DFT-r2SCAN gives the WCo$_2$Ni (100) surface in I$\bar{4}$m2 (slab thickness = 5.3 Å) (remark: doubtful) a density of states N(E) averaged over approximately E$_F$ ± 0.2 eV of 0.682 states/eV per atom, a spin polarization near the Fermi level of -18.15 % and a maximum atom-resolved spin moment of 1.979 μ_B.